DFT results

Q: What does TM give for a neutral Sn interstitial in Au3Ag7Sn (P3m1) (33-atom cell, from the pure elements) (remark: doubtful: it includes the strain energy of another functional's geometry)?
A: The formation energy E_f is -1.46 eV.

Task: estimate the PBEsol result for Nb substituting for Ti (site 2 of 2) in Ti3GaO (Cmcm) (1 in 18).
Answer: substitutional energy 0.88 eV

Q: What does PBEsol give for Nb substituting for Se in Gd5Se2O10Br3 (C2/m) (1 in 4)?
A: The net magnetic moment of the simulation cell (spin only) is 69 μB and the maximum local spin moment is 6.858 μB.

Q: What does LDA give for a substitutional Te impurity at the Po site (Te(Po)) in HgAl2Po4 (I-4, No. 82) (1 in 20) (remark: doubtful: it includes the strain energy of another functional's geometry)?
A: The substitutional energy is -0.33 eV.

Q: What does PBEsol give for Au7Ag2In2(110) (C2/m, No. 12) (12.4 Å film) (remark: doubtful: the cells may differ in a second way, such as a distortion that only some of them made, so their differences needn't come from the stated change)?
A: The N(E) within ~0.2 eV of E_F is 0.391 states/eV per atom.

Q: What does PBEsol+U give for Tb2O3 (P-3m1)?
A: The net spin moment is 2.40 μB per atom.

Q: What does HSE06 give for the (010) surface of Ga2SSe2 (Cm) (9.4 Å film)?
A: The E_surf is 0.31 J/m2.

Q: What does r2SCAN give for a neutral Sn-site vacancy (V(Sn)) in ordered Si0.5Ge0.25Sn0.25 (Ama2, No. 40) (32-atom cell, from the pure elements)?
A: The formation energy E_f is 0.15 eV.

Q: What does SevenNet-0 (machine-learned potential) give for a neutral Se interstitial in K3AuSe2 (R-3c) (24-atom cell, from the pure elements)?
A: The formation energy E_f is 0.36 eV.

Q: What does DSH give for Sb2Se2Te (R3m, No. 160)?
A: The theoretical width of the largest electronic gap close to E_F is 0.600 eV and the theoretical HOMO-LUMO energy gap ΔE_HL is 0.600 eV.

Q: What does r2SCAN give for Rh5Pd (P4/mmm, No. 123)?
A: The ΔE_f is 0.03 eV atom⁻¹.

Q: What does v2-sregTM give for MgAg4Al2(0001) (R-3m, No. 166) (13.9 Å film)?
A: The vacuum work function is 3.91 eV.

Task: estimate the WC result for Y3Se2S2(001) (C2/m, No. 12) (20.4 Å film).
Answer: vacuum work function 3.89 eV

Task: estimate the PBEsol result for SrCu2Si2(100) (I4/mmm, No. 139) (6.2 Å film) (remark: doubtful).
Answer: N(E) within ~0.2 eV of E_F 0.478 states/eV per atom

Task: estimate the PET-OMat-S (machine-learned potential) result for ordered In0.25Ga0.75As0.125P0.375Sb0.5 (Fmm2, No. 42).
Answer: ΔE_f -0.19 eV atom⁻¹

Q: What does PBEsol give for Pt substituting for Ir (site 2 of 3) in Ru3Ir (P3m1) (16.7% Pt) (remark: doubtful: differences from other cells or methods may come from unequal k-meshes, smearings or other settings)?
A: The N(E) within ~0.4 eV of E_F is 0.860 states/eV per atom.